{"formula": "half-Heusler SnNiHf", "sg": "F-43m", "case": "-1.5% [111] uniaxial strain", "xc": "optB88-vdW", "energy relative to the unstrained cell [meV/atom]": 2.197, "uniaxial stress, positive in tension [GPa]": -2.577}
{"formula": "Rb4ZrSe4", "sg": "P-43m", "case": "-2% biaxial strain in the (110) plane", "xc": "PET-OMat-S (machine-learned potential)", "energy relative to the unstrained cell [meV/atom]": 2.472, "mean in-plane stress, positive in tension [GPa]": -0.512}
{"formula": "ordered NaTa0.5Nb0.5O3", "sg": "R3", "case": "(0001) plane strained biaxially by +2%, remaining dimensions unchanged", "xc": "DFT-PBE", "energy relative to the unstrained cell [meV/atom]": 7.418, "mean in-plane stress, positive in tension [GPa]": 4.772}
{"formula": "anatase-type ZrO2", "case": "(001)-plane biaxial strain: +1.5%", "xc": "DFT-PBEsol", "energy relative to the unstrained cell [meV/atom]": 4.858, "mean in-plane stress, positive in tension [GPa]": 3.818}
{"formula": "Sn3Ge4Te7", "sg": "C2/m", "case": "-3% biaxial strain in the (010) plane", "xc": "DFT-PBE", "energy relative to the unstrained cell [meV/atom]": 17.90, "mean in-plane stress, positive in tension [GPa]": -3.366}
{"formula": "ordered Hf0.5Zr0.5O2", "sg": "P-4m2", "case": "(001)-plane biaxial strain: +0.75%", "xc": "DFT (LDA)", "energy relative to the unstrained cell [meV/atom]": 2.141, "mean in-plane stress, positive in tension [GPa]": 4.596}
{"formula": "η2-CuAl", "sg": "C2/m", "case": "-0.8% [100] uniaxial strain", "xc": "EAM (force field)", "energy relative to the unstrained cell [meV/atom]": 0.579, "uniaxial stress, positive in tension [GPa]": -1.696}
{"formula": "SnF2", "sg": "P41212", "case": "(110)-plane biaxial strain: +1%", "xc": "CHGNet 0.3.0 (machine-learned potential)", "energy relative to the unstrained cell [meV/atom]": 0.299, "mean in-plane stress, positive in tension [GPa]": 0.374}
{"formula": "AlN", "case": "2D slab, uniaxially strained by +0.8% along a shortest lattice vector", "xc": "DFT-PBEsol", "energy relative to the unstrained cell [meV/atom]": 0.920, "uniaxial stress, positive in tension [N/m]": 0.889}
{"formula": "Ta2O5", "sg": "Pmmn", "case": "(100)-plane biaxial strain: +2%", "xc": "DFT-PBE", "energy relative to the unstrained cell [meV/atom]": 10.48, "mean in-plane stress, positive in tension [GPa]": 5.806}
{"formula": "ordered MgS0.5Te0.5", "sg": "P3m1", "case": "(0001)-plane biaxial strain: +2%", "xc": "SevenNet-0 (machine-learned potential)", "energy relative to the unstrained cell [meV/atom]": 4.706, "mean in-plane stress, positive in tension [GPa]": 1.253}
{"formula": "Au3CuSn4", "sg": "P2/m", "case": "-0.8% biaxial strain in the (010) plane", "xc": "PET-MAD-S 1.6 (machine-learned potential)", "energy relative to the unstrained cell [meV/atom]": 1.017, "mean in-plane stress, positive in tension [GPa]": -0.905}
{"formula": "CrNiO4", "sg": "Cmcm", "case": "+0.5% [100] uniaxial strain", "xc": "CHGNet 0.3.0 (machine-learned potential)", "energy relative to the unstrained cell [meV/atom]": 0.088, "uniaxial stress, positive in tension [GPa]": 0.479}
{"formula": "SnInAu", "sg": "Cm", "case": "(001)-plane biaxial strain: +2%", "xc": "MACE-MPA-0 (machine-learned potential)", "energy relative to the unstrained cell [meV/atom]": 4.534, "mean in-plane stress, positive in tension [GPa]": 1.383}
{"formula": "BaPI", "sg": "Cc", "case": "(100)-plane biaxial strain: +1.2%", "xc": "DFT-PBEsol", "energy relative to the unstrained cell [meV/atom]": 0.461, "mean in-plane stress, positive in tension [GPa]": 0.189}
{"formula": "C-type Lu2Si2O7", "case": "(010)-plane biaxial strain: +1%", "xc": "DFT-PBEsol", "energy relative to the unstrained cell [meV/atom]": 1.831, "mean in-plane stress, positive in tension [GPa]": 2.574}
{"formula": "BiMnS2Cl", "sg": "C2/m", "case": "(001) plane strained biaxially by +3%, remaining dimensions unchanged", "xc": "SevenNet-0 (machine-learned potential)", "energy relative to the unstrained cell [meV/atom]": 10.46, "mean in-plane stress, positive in tension [GPa]": 2.251}
{"formula": "MoB", "sg": "I41/amd", "case": "-2.4% biaxial strain in the (001) plane, other dimensions held", "xc": "PET-OMAD-S (machine-learned potential)", "energy relative to the unstrained cell [meV/atom]": 26.03, "mean in-plane stress, positive in tension [GPa]": -18.32}
{"formula": "BiCsO3", "sg": "Pm-3m", "case": "-0.8% [001] uniaxial strain", "xc": "DFT (LDA)", "energy relative to the unstrained cell [meV/atom]": 0.685, "uniaxial stress, positive in tension [GPa]": -1.629}
{"formula": "trigonal Se", "case": "-0.8% [11-20] uniaxial strain", "xc": "PBE+D3(BJ)", "energy relative to the unstrained cell [meV/atom]": 0.132, "uniaxial stress, positive in tension [GPa]": -0.201}
{"formula": "In4Au", "sg": "Ccce", "case": "(010)-plane biaxial strain: -1%", "xc": "PET-MAD-S 1.6 (machine-learned potential)", "energy relative to the unstrained cell [meV/atom]": 0.957, "mean in-plane stress, positive in tension [GPa]": -0.644}
{"formula": "Al2InScAs4", "sg": "P3m1", "case": "(0001)-plane biaxial strain: +0.75%", "xc": "PET-OMAD-S (machine-learned potential)", "energy relative to the unstrained cell [meV/atom]": 0.890, "mean in-plane stress, positive in tension [GPa]": 0.744}
{"formula": "SnSi5C6", "sg": "P3m1", "case": "-4.5% uniaxial strain along [0001]", "xc": "SevenNet-l3i5 (machine-learned potential)", "energy relative to the unstrained cell [meV/atom]": 29.73, "uniaxial stress, positive in tension [GPa]": -18.68}
{"formula": "cubic CsCdCl3", "sg": "Pm-3m", "case": "-1.5% biaxial strain in the (001) plane", "xc": "r2SCAN+D3(BJ)", "energy relative to the unstrained cell [meV/atom]": 3.790, "mean in-plane stress, positive in tension [GPa]": -1.256}
{"formula": "ordered HfS0.25Se1.75", "sg": "P3m1", "case": "(0001)-plane biaxial strain: +2%", "xc": "rev-vdW-DF2", "energy relative to the unstrained cell [meV/atom]": 8.032, "mean in-plane stress, positive in tension [GPa]": 2.588}
{"formula": "InAuSr4N2", "sg": "Amm2", "case": "+1.2% [100] uniaxial strain", "xc": "DFT-PBE", "energy relative to the unstrained cell [meV/atom]": 0.753, "uniaxial stress, positive in tension [GPa]": 0.882}
{"formula": "GaSc6N7", "sg": "Immm", "case": "(001)-plane biaxial strain: -0.5%", "xc": "SevenNet-l3i5 (machine-learned potential)", "energy relative to the unstrained cell [meV/atom]": 0.752, "mean in-plane stress, positive in tension [GPa]": -2.141}
{"formula": "MoTiNa2O6", "sg": "R3", "case": "(0001) plane strained biaxially by +3%, remaining dimensions unchanged", "xc": "DFT (LDA)", "energy relative to the unstrained cell [meV/atom]": 18.76, "mean in-plane stress, positive in tension [GPa]": 8.381}
{"formula": "Sn8PdPt", "sg": "C222", "case": "+1% [100] uniaxial strain", "xc": "PET-OMat-S (machine-learned potential)", "energy relative to the unstrained cell [meV/atom]": 0.546, "uniaxial stress, positive in tension [GPa]": 0.673}
{"formula": "Sn2GeC", "sg": "I212121", "case": "(001)-plane biaxial strain: +1.2%", "xc": "DFT-PBEsol", "energy relative to the unstrained cell [meV/atom]": 1.756, "mean in-plane stress, positive in tension [GPa]": 1.188}
{"formula": "ZnMg6S7", "sg": "R-3m", "case": "(0001) plane strained biaxially by -2.25%, remaining dimensions unchanged", "xc": "PET-OMat-S+D3(BJ) (machine-learned potential)", "energy relative to the unstrained cell [meV/atom]": 11.38, "mean in-plane stress, positive in tension [GPa]": -4.997}
{"formula": "sylvanite (AgAuTe4)", "case": "(100)-plane biaxial strain: -4.5%", "xc": "DFT-PBEsol", "remark": "doubtful", "energy relative to the unstrained cell [meV/atom]": 18.57}